First-principles data

monoclinic KNaUCl6 (space group Cm, No. 8); PBEsol+SOC (remark: doubtful: the gap is so narrow that the bands may be crossed or inverted); calculated band gap: 0.14 eV
Si2S3Se (space group P1), Cm order; HSE06+BSE; lowest direct exciton binding energy: 1.191 eV; n_BSE(589 nm): 2.196
Ti7GaN2 (space group Fm-3m); PBEsol (remark: without LO-TO splitting); highest phonon wavenumber at q = 0 (without LO–TO splitting): 651 cm⁻¹
orthorhombic POI3 (space group Pmn21, No. 31), +1% uniaxial strain along [001]; DD-RSH-CAM (remark: doubtful: the differences between the cells may be largely numerical noise or rounding); calculated lowest direct band-gap energy E_dir: 4.529 eV